Q: What does r²SCAN on r²SCAN+rVV10 geometries give for a surface Mo atom (bonded to 2 O and 10 Mo, and to N of the adsorbate; 1.1 Å below the adsorbate-free surface's top heavy atom) beside reacted imidazole (split into C3H3N2 (on Mo) and H (on Mo)) on Mo(110) with one threefold-site O atom per two top-layer Mo atoms (2×1 periodicity) (adsorption density 0.89 nm⁻²) (remark: other products may be lower)?
A: The Q_Bader of Mo (ground state) is 0.83 e and the QTAIM charge of Mo in the presence of the core hole, including the hole's charge is 0.36 e.